| formula | symmetry | system | method | remark | result |
|---|---|---|---|---|---|
| Sn4S6SeTe | #8 | neutral S monovacancy (V_S) (site 4 of 4), supercell size: 24 atoms | HSE06 | - | mean outward shift of the defect site's first shell of neighbours 0.078 Å; largest shift of a host atom 0.648 Å |
| Y2TiPd9 | #123 | neutral Pd monovacancy (V_Pd) (site 2 of 4), supercell size: 24 atoms | r2SCAN | - | mean outward shift of the defect site's first shell of neighbours -0.015 Å; largest shift of a host atom 0.079 Å |
| Fe2IrZn | #65 | neutral Zn monovacancy (V_Zn), supercell size: 32 atoms | PBEsol | - | mean outward shift of the defect site's first shell of neighbours -0.040 Å; largest shift of a host atom 0.085 Å |
| GeSiC2 | R3m | neutral Si vacancy, 28-atom cell | r2SCAN+D3(BJ) | doubtful: a label or description may not fit the structure that was computed | mean outward shift of the defect site's first shell of neighbours 0.268 Å |
| Mo3VTe8 | Pmm2 | neutral Te vacancy (site 3 of 4), 24-atom cell | r2SCAN+rVV10 | doubtful | mean outward shift of the defect site's first shell of neighbours 0.502 Å; largest shift of a host atom 1.708 Å |
| YbNi4P2 | #136 | neutral Ni monovacancy (V_Ni), supercell size: 28 atoms | r2SCAN | - | mean outward shift of the defect site's first shell of neighbours -0.004 Å; largest shift of a host atom 0.073 Å |
| Sr2ZrTiO6 | C2/m | neutral Ti-on-Zr antisite, 40-atom cell | r2SCAN | - | mean outward shift of the defect site's first shell of neighbours -0.093 Å; largest shift of a host atom 0.157 Å |
| Sc2CoSnO6 | #146 | neutral O monovacancy (V_O) (site 2 of 2), supercell size: 40 atoms | r2SCAN | - | mean outward shift of the defect site's first shell of neighbours 0.038 Å; largest shift of a host atom 0.235 Å |
| Ti2CoCu | #99 | neutral Co monovacancy (V_Co) (site 1 of 3), supercell size: 48 atoms | PBEsol | - | mean outward shift of the defect site's first shell of neighbours -0.023 Å; largest shift of a host atom 0.822 Å |
| Au10Zn2Bi | #2 | neutral Zn monovacancy (V_Zn), supercell size: 26 atoms | PBEsol | - | mean outward shift of the defect site's first shell of neighbours -0.048 Å; largest shift of a host atom 0.299 Å |
| TaCo6Al | #187 | neutral Ta on the Co site (Ta_Co) (site 1 of 2), supercell size: 24 atoms | r2SCAN | - | mean outward shift of the defect site's first shell of neighbours 0.065 Å; largest shift of a host atom 0.180 Å |
| WTi2Si2C5 | #160 | neutral Si on the W site (Si_W), supercell size: 40 atoms | r2SCAN | - | mean outward shift of the defect site's first shell of neighbours -0.160 Å; largest shift of a host atom 0.204 Å |
| In5GaS8 | #82 | neutral S monovacancy (V_S) (next to 4 In), supercell size: 28 atoms | PBEsol | - | mean outward shift of the defect site's first shell of neighbours -0.388 Å; largest shift of a host atom 0.853 Å |
| YSc3In2N6 | #5 | neutral Sc monovacancy (V_Sc) (site 3 of 3), supercell size: 36 atoms | r2SCAN | - | mean outward shift of the defect site's first shell of neighbours 0.168 Å; largest shift of a host atom 0.197 Å |
| YScCu2O2Se2 | #99 | neutral Se monovacancy (V_Se) (site 1 of 2), supercell size: 32 atoms | r2SCAN | - | mean outward shift of the defect site's first shell of neighbours -0.305 Å; largest shift of a host atom 0.313 Å |
| Pt12GaSn3 | P4/mmm | neutral Ga-on-Pt antisite (site 3 of 5), 32-atom cell | r2SCAN | - | mean outward shift of the defect site's first shell of neighbours -0.050 Å; largest shift of a host atom 0.097 Å |
| Pb4S3Se | #65 | neutral Se on the Pb site (Se_Pb) (site 3 of 4), supercell size: 32 atoms | r2SCAN | - | mean outward shift of the defect site's first shell of neighbours 0.093 Å; largest shift of a host atom 0.382 Å |
| RbNiBr3 | #194 | neutral Ni monovacancy (V_Ni), supercell size: 30 atoms | r2SCAN | not the ground state | mean outward shift of the defect site's first shell of neighbours 0.184 Å; largest shift of a host atom 0.241 Å |
| CdZn3Te4 | #160 | neutral Cd on the Te site (Cd_Te) (site 4 of 4), supercell size: 32 atoms | r2SCAN | - | mean outward shift of the defect site's first shell of neighbours 0.036 Å; largest shift of a host atom 0.154 Å |
| TiNbCN | P-6m2 | neutral N-on-C antisite (next to 4 Nb and 1 Ti), 36-atom cell | r2SCAN | - | mean outward shift of the defect site's first shell of neighbours -0.004 Å; largest shift of a host atom 0.021 Å |
| Ba2CaPd3Bi4 | #115 | neutral Ba monovacancy (V_Ba), supercell size: 30 atoms | r2SCAN | - | mean outward shift of the defect site's first shell of neighbours -0.028 Å; largest shift of a host atom 0.248 Å |
| Ge2OF4 | Cc | neutral F vacancy (site 4 of 4), 28-atom cell | r2SCAN+rVV10 | - | mean outward shift of the defect site's first shell of neighbours -0.782 Å; largest shift of a host atom 1.714 Å |
| Mg9LaRh3 | #2 | neutral Rh on the Mg site (Rh_Mg) (next to 8 Mg and 2 Rh), supercell size: 26 atoms | r2SCAN | - | mean outward shift of the defect site's first shell of neighbours -0.099 Å; largest shift of a host atom 0.198 Å |
| Co2AuSe4 | #141 | neutral Co monovacancy (V_Co), supercell size: 28 atoms | r2SCAN | - | mean outward shift of the defect site's first shell of neighbours 0.053 Å; largest shift of a host atom 0.078 Å |